Computed values

## α-cristobalite SiO2(101) with 4.9 single silanols per nm², reaction O-Sn(NMe2)3* + NH2 → O-Sn(NMe2)2(NMeCH2)* + NH3 (hydrogen abstraction by a radical; following O-H* + Sn(NMe2)4 → O-Sn(NMe2)3* + HNMe2; the grafted Sn is bonded to one O of the surface), 1.63 nm² cell
transition-state theory on r2SCAN+rVV10 results
remark: not checked against measurements; a lower path may exist; depends on whether the radical takes a hydrogen bond
log10 of the gas-surface reaction rate in s⁻¹ per free site at a reactant gas pressure of 1 Torr and 100 °C: 4.8
log10 of the gas-surface reaction rate in s⁻¹ per free site at a reactant gas pressure of 1 Torr and 200 °C: 4.4
log10 of the gas-surface reaction rate in s⁻¹ per free site at a reactant gas pressure of 1 Torr and 300 °C: 4.2
log10 of the gas-surface reaction rate in s⁻¹ per free site at a reactant gas pressure of 1 Torr and 400 °C: 4.1

## polar orthorhombic (Pca21) ZrO2 with Mg on 3.12% of the cation sites and compensating vacancies on 1.56% of the O sites, (001) film at +3% biaxial strain, one quasi-random Zr31MgO63 cell
r2SCAN+rVV10 results
effective number of nearest neighbors of Mg: 5.0
average first-shell bond length of Mg: 2.080 Å
effective number of nearest neighbors of Zr: 6.3
average first-shell bond length of Zr: 2.152 Å
effective number of nearest neighbors of O: 3.2
average first-shell bond length of O: 2.151 Å

## a-TiO$_2$ (4.1 OH/nm²), reaction O-H* + Ru(tmm)(CO)3 → O-Ru(CO)3(tmm·H)* (Ru(tmm)(CO)3 = tricarbonyl(trimethylenemethane)ruthenium) at a full inhibitor layer of butanethiol (bound by BuSH + OH* → C4H9S* + H2O; 2.7 per nm²), 1.46 nm² surface unit cell, gas-phase pressure of 10 Pa
transition-state theory on r2SCAN+rVV10 results
remark: not checked against measurements; a higher saddle may lie on the way; a surface atom is drawn up, over an unknown barrier; an unconfirmed saddle; one patch of a glass that a learned potential made; the product can fall back, so it assumes a further step that takes 1 s; with estimated vibrations
log10 of the net rate per site in s⁻¹ at 150 °C, ignoring competing reactions: -13.7
log10 of the net rate per site in s⁻¹ at 250 °C, ignoring competing reactions: -11.7
log10 of the net rate per site in s⁻¹ at 350 °C, ignoring competing reactions: -11.9

## clean molybdenum (110) surface, reaction SiH2* → SiH* + H* (further dissociation; following SiH4 → SiH3* + H* and then SiH3* → SiH2* + H*; the grafted Si is bonded to four Mo of the surface), periodic surface cell, 1.12 nm²
r2SCAN+rVV10 results
zero-point energy difference between transition state and initial state: -0.05 eV
ΔZPE of reaction: -0.02 eV

## gaseous SiMe2(NC4H8), name: dimethyl(pyrrolidino)silicon
B2GP-PLYP-D3(BJ)//ωB97X-D3(BJ) results
remark: not checked against measurements
VIE: 6.30 eV
adiabatic ionization energy: 5.23 eV
vertical EA: 0.20 eV
EA_ad: 0.76 eV
vertical detachment energy of the anion: 1.53 eV

## hydrogenated amorphous silicon nitride (SiN:H) with 20% H (modelled as Si44N62H26), reaction Si-H + H2O → Si-OH + H2 of one molecule with one Si-H bond, at one 1.49 Å bond picked for a low transition state, with the attacked Si bonded to 1 H and 3 N, and the leaving H to 1 Si
PBE0-D3(BJ) on r2SCAN+rVV10 geometries results
remark: barely checked against measurements; the glass is a bond-switching model; probably about 0.2 eV too low, to judge by coupled cluster on molecules
E(TS) − E(free molecule) − E(empty glass): 0.70 eV
transition-state energy above the molecule's lowest state beside the bond: 0.57 eV

## a 2-atom Mo cluster on bare InP(110), lowest form found, including any reaction with the surface
HSE06+D3(BJ)//r2SCAN+rVV10 results
remark: the same calculation in r2SCAN+rVV10 missed its lab check; an atom lies within the surface; it reacts with the surface, and a lower structure may well be missing; the program warned about an electronic state
energy gain per atom on clustering of isolated adatoms (positive if clustering is favourable): 0.34 eV
E$_b$ = (E$_{slab}$ + n E$_{atom}$ − E$_{cluster}$/slab)/n: 3.86 eV

## polar orthorhombic (Pca21) ZrO2 with Ca on 3.12% of the cation sites and compensating vacancies on 1.56% of the O sites, (001) film at +1% biaxial strain, one quasi-random Zr31CaO63 cell, single domain, axis 1 the long one and 3 along the polarization as counted from fluorite
DFT (PBEsol) results
remark: not checked against measurements
elastic constant C$_{44}$: 75 GPa
elastic constant C$_{55}$: 69 GPa
elastic constant C$_{66}$: 99 GPa

## gas-phase ligand exchange IrCp(CO)2 + AlCl3 → IrCl(CO)2 + AlCpCl2
ωB97M-V on a saddle from the learned potential OrbMol-v2 results
remark: not checked against measurements; DFT didn't confirm this saddle
zero-point-exclusive TS energy relative to the reactants at infinite separation (S = 0 path, elementary step 1 of 2): 39.9 kJ/mol

## the gas-phase reaction [BaH2]2 → 2 BaH2
a collision-limit estimate on PBE0-D3(BJ) results
remark: not checked against measurements
upper-bound log10 k(p→∞) at 200 °C, with k in s⁻¹: -7.1
upper-bound log10 k(p→∞) at 300 °C, with k in s⁻¹: -2.6
upper-bound log10 k(p→∞) at 400 °C, with k in s⁻¹: 0.5

## zinc-blende aluminum phosphide [F-43m, #216], gallium atom occupying an aluminum lattice site (Ga$_{Al}$), Δμ$_i$ = 0 for all elements, relative to the elemental phases
HSE06 hybrid DFT results
remark: not checked against measurements
midgap formation energy: 0.45 eV
most stable charge state with the Fermi level at midgap: 0.00 e
formation energy in the 0 charge state with the Fermi level at the valence band maximum: 0.45 eV

## bare Ru(0001), bis(ethylcyclopentadienyl)ruthenium adsorbed on a full inhibitor layer of ethanethiol (bound by EtSH → C2H5S* + ½ H2; 6.3 per nm²), less one molecule per cell,, 1.57 nm² cell, gas at 10 Pa
transition-state theory on rev-vdW-DF2//r2SCAN+rVV10 results
remark: not checked against measurements; with estimated vibrations
common logarithm of the fraction of sites occupied by the intact molecule at equilibrium at 250 °C, disregarding reactions: -10.1